Simulation summary

When the Rh_2 cluster on the clean wurtzite ZnO(10-10) surface is calculated with r2SCAN+rVV10 (remark: this method missed its lab check; reactions weren't searched for, so a lower one may exist), the energy difference E(surface bonds broken) − E(lowest intact form) is -0.21 eV.
When an O atom (in C3H6O; bonded to C, and to Si of the surface) of reacted acetone (inserted into a surface Si-Si bond) on Si(100)-(2×1) with the dangling bond of every dimer atom saturated by one Cl (coverage = 0.85/nm2) is calculated with r2SCAN on r2SCAN+rVV10 geometries (remark: other products may be lower), the atoms-in-molecules (AIM) charge on O in the ground state is -1.39 e, the Q_Bader of O (final state, incl. core-hole charge) is -0.83 e and the screening electrons gained by the adsorbate with the core hole (Bader count, which overstates charge transfer) is 0.33.
When the (Hf_In–V_Ga) defect complex in IGZO (P2/m) (no cation disorder, lowest-energy defect geometry at each charge) is calculated with DD-r2SCAN (remark: not checked against measurements), the minimum principal component of the elastic dipole tensor, charge state -2, Fermi level at the valence band maximum (positive for expansion) is -5.4 eV, the second-largest principal value of the elastic dipole tensor P_ij at q = -2 with the Fermi level at the valence band edge (positive sign for expansion) is 5.6 eV and the elastic dipole tensor, max. principal value (q = -2, E_F at VBM, > 0 for expansion) is 12.4 eV.
We ran r2SCAN meta-GGA on Mn at the coherent Rh(111)/Ru(0001) interface (occupying the Rh lattice site 3.3 Å from the boundary plane, 0.75 nm² of interface per impurity atom, 1:1 surface cell coincidence, in-plane misorientation 0°, Ru slab strained by -0.6% and -0.6%) (remark: not checked against measurements; an idealized interface, with no sites tried inside the Ru) and found that its impurity segregation energy with respect to the substitutional position in bulk Rh (negative = attractive) is 0.02 eV.
When the reaction cyclo[C(CH2CH3)CH(O)CHCHCHCH]* + O* → cyclo[C(CH2CH2)CH(O)CHCHCHCH]* + OH* on Ru(10-11) is calculated with harmonic transition-state theory on optB88-vdW//rev-vdW-DF2 (remark: the same calculation in rev-vdW-DF2 missed its lab check on barriers), the log10 of the forward rate coefficient in s⁻¹ per surface site at 200 °C, for unit coverages of the reactants is -2.1, the log10 of the forward rate coefficient in s⁻¹ per surface site at 300 °C, for unit coverages of the reactants is 0.4, the log10 of the forward rate coefficient in s⁻¹ per surface site at 400 °C, for unit coverages of the reactants is 2.1 and the log10 of the backward rate constant in site⁻¹ s⁻¹ at 300 °C and unit coverages is 3.7.
When Ta in place of Hf paired with N in place of O at the 180° domain wall on (010) in polar orthorhombic (Pca21) Hf0.5Zr0.5O2 (with the tetragonal pattern reversed and the polar layers in register, which is locally Pbca, cations ordered in planes that alternate along c, charge 0, defect at (0, 0, 0) and (0.25, -0.25, 0.25) of the non-polar parent's cell, 3-fold O site, one defect per 53 Å² of wall) is calculated with HSE06 on r2SCAN+rVV10 geometries (remark: not checked against measurements), the defect–domain-wall binding energy (positive = attractive) is 0.089 eV and the magnitude of ΔE between the domains on either side of the wall is 0.001 eV.
When the reaction O-WF5* + NH3 → O-WF4(NH2)* + HF (co-reactant's ligand exchange; following O-H* + WF6 → O-WF5* + HF; the grafted W is bonded to one O of the surface) on α-cristobalite SiO2(101) surface with a single-silanol density of 4.9 nm⁻² (lateral cell area of 1.63 nm²) is calculated with r2SCAN+rVV10 (remark: this method missed its lab check on barriers; a higher saddle may lie on the way; a lower path may exist; other bonds change too), the maximum uphill energy along the full pathway through desorption, from any state to any later one is 1.36 eV.
When GaN(0001) with every outermost Ga singly capped (OH:H2O = 3:1), following OH → Cl ligand exchange at 8.6 nm⁻² (A = 1.05 nm² per surface cell) is calculated with rev-vdW-DF2//r2SCAN+rVV10 (remark: a rebuilt layer, which a real surface needn't reach; the polar slab has an unscreened field; the starting surface has a lower form), the vacuum level shift relative to the unmodified surface, referenced to the electrostatic potential deep in the slab is 1.06 eV.
When the gas-phase dissociation GaH2I⁺ → GaH2⁺ + I is calculated with ωB97M-V//ωB97X-D3(BJ) (remark: not checked against measurements), the dissociation energy (T = 0 K) is 0.95 eV.
When vacant O site near the boundary between non-crystalline SiO2 and non-crystalline InGaZnO4 (interface 2, depth 1.2 Å into a-InGaZnO4, 3 indium neighbors) is calculated with HSE06 hybrid DFT (remark: one site in one model; includes a wider rearrangement of the stack; not converged with the cell's size; a lower structure may be missing; this method missed its lab check), the effective Hubbard correlation energy U of the defect at charge +1 is -0.69 eV.
When the etch step HF(g) → F (on 1 Ir) + H (on 1 O) (HF splitting its H-F bond, starting over Ir and O) on Ir(111), with a quarter layer of O in fcc hollows (2×2) (A = 1.02 nm² per surface cell) is calculated with RPBE//r2SCAN+rVV10 (remark: not checked against measurements), the reactant adsorption energy before reaction (negative means binding) is 0.06 eV and the energy of the product relative to the separated reactants is -0.02 eV.
When interstitial H next to interstitial O in β-Si3N4 (P63/m) (net spin 1 μB at charge 0 and 0 μB at charge -1, in a metastable form at charge -1) is calculated with DD-r2SCAN (remark: one charge is never the lowest (negative U)), the offset ΔQ of the potential energy curve minima for charge states 0 and -1 is 3.24 amu^½ Å and the ΔR_max between charge states 0 and -1 is 0.44 angstrom.
We ran HSE06 hybrid DFT on substitutional N at the O site in amorphous Ga2O3 (in place of an O atom that had three Ga nearest neighbors at 1.86, 1.89 and 1.96 Å) (remark: a learned potential made the glass; not checked against measurements, and a related check on crystals missed; a single hole may be bound too weakly; one site in one model) and found that its donor level (+/0) below E_c is 1.97 eV, its acceptor level (0/-) below E_c is 1.60 eV, its donor level (+/0) above E_v is 1.61 eV and its acceptor level (0/-) above E_v is 1.98 eV.
When P2 adsorbed on the Rh(211) surface is calculated with r2SCAN+rVV10//rev-vdW-DF2 (remark: the same calculation in rev-vdW-DF2 missed its lab check; a pose with a barely broken bond is lower; some starts fell apart, so it may be short-lived; the slab's lower magnetic state isn't used), the formation energy referenced to gas-phase PH3 and H2 is -4.74 eV.
We ran HISS on S on O's site in monoclinic ZrO2 (P21/c) (on the O site with 3 Zr neighbours at a mean 2.09 Å, net spin 0 μB at charge 0 and 1 μB at charge -1) (remark: this method missed its lab check) and found that its acceptor level (0/-) above E_v is 5.84 eV and its acceptor level (0/-) below E_c is 0.30 eV.
We ran scalar-relativistic PBE0 on an isolated pair of neutral Kr and Ir atoms (lowest electronic state found, relative to the separate atoms) (remark: not checked against measurements; lacks spin-orbit coupling, which matters here) and found that its V(r = 1.1 Å) is 142.6 eV, its V(r = 1.2 Å) is 90.54 eV, its V(r = 1.3 Å) is 57.94 eV, its V(r = 1.4 Å) is 37.20 eV, its V(r = 1.5 Å) is 23.84 eV and its V(r = 1.6 Å) is 15.23 eV.
We ran HSE06 hybrid DFT on B on Ge's site next to P on Ge's site in diamond-cubic Ge (Fd-3m) (in its lowest form at each charge) and found that its algebraically smallest eigenvalue of P_ij, the elastic dipole tensor, in the 0 charge state (positive if the crystal expands) is -13.3 eV, its middle principal value of the elastic dipole tensor P_ij at q = 0 (positive = expands the crystal) is -12.7 eV and its largest principal value of the elastic dipole tensor in charge state 0 (positive for lattice expansion) is -12.7 eV.
When the reaction MoO2Cl* + H2 → MoHO2* + HCl on amorphous WO3 with 4.1 OH per nm² (a model of tungsten's native oxide), carrying the product of O-H* + MoO2Cl2 → O-MoO2Cl* + HCl (slab cell with a surface area of 1.46 nm²) is calculated with ωB97M-V//r2SCAN+rVV10 (remark: not checked against measurements; one patch of a glass that a learned potential made; the precursor's own reaction is doubtful), the ΔE, separated reactants → adsorbed products is 0.91 eV, the reaction energy including product desorption, relative to the separated reactants is 1.24 eV, the reaction energy between isolated reactants and isolated products, surface annealed is 0.99 eV and the energy of desorption of the volatile product is 0.33 eV.
We ran RPBE//rev-vdW-DF2 on the reaction Ti(CH3CH(CH3)O)(NH3)* → Ti(CH3CH(CH3)O)* + NH3* on N/Ti-terminated TiN(100) (remark: this method puts whole depositions too far uphill) and found that its ΔE_r (each adsorbed species calculated separately) is 0.37 eV.
When N2O on clean RuAl(110) (coverage 1.00 per nm², reacted: split into N2 (on Ru) and O (on Al and Ru), 1 N-O bond opened) is calculated with r2SCAN+rVV10 (remark: this method missed its lab check; other products may be lower), the reactive adsorption energy from the gas (negative if exothermic) is -4.81 eV.
When gaseous Hf(SMe)4 (name: tetrakis(methanethiolato)hafnium) is calculated with ωB97M-V//ωB97X-D3(BJ), the S 3p character of the vertically ionized orbital is 89 %, the H 1s character of the vertically ionized orbital is 5 % and the root-mean-square (RMS) radius of the orbital from which the electron is removed in vertical ionization is 2.4 angstrom.
We ran transition-state theory on r2SCAN+rVV10 on MoOCl4 adsorbed on a full inhibitor layer of butylphosphonic acid (bound by BuPO3H2 + OH* → PC4H10O3* + H2O; 5.4 per nm²), less one molecule per cell, on a-Al2O3 (7.2 OH/nm²) (1.11 nm² supercell, gas pressure 10 Pa) (remark: not checked against measurements; one patch of a glass that a learned potential made; the reference layer relaxed to a lower form; the slab has a lower form; with estimated vibrations) and found that its log10(θ) at adsorption-desorption equilibrium for the intact molecule, 400 °C, reactions ignored is -6.1.
We ran detailed balance with unit sticking on RPBE//rev-vdW-DF2 on Al(EtCp)Cl2 adsorbed on Al/Ir-terminated IrAl(110) (remark: the same calculation in rev-vdW-DF2 missed its lab check on binding energies) and found that its log10 of the rate constant for desorption in s⁻¹ at 200 °C is 8.0, its log10 of the rate constant for desorption in s⁻¹ at 300 °C is 10.0 and its log10 of the rate constant for desorption in s⁻¹ at 400 °C is 11.4.
When Pca2₁ ZrO2 with 3.12% Ba on cation sites, compensated by vacancies on 1.56% of O sites ((111) film with ε_xx = ε_yy = -1% in the film plane, one Zr31BaO63 SQS supercell, homogeneous reversal via space group Pbcm, O atoms traversing the cation planes) is calculated with DFT-LDA (remark: not checked against measurements), the energy barrier to polarisation reversal, ΔE_b is 120.8 meV per formula unit, the E_reversed − E_initial (dopants fixed in place) is -2.6 meV per formula unit and the P_sp (half the switching charge along c) is 62.0 μC/cm2.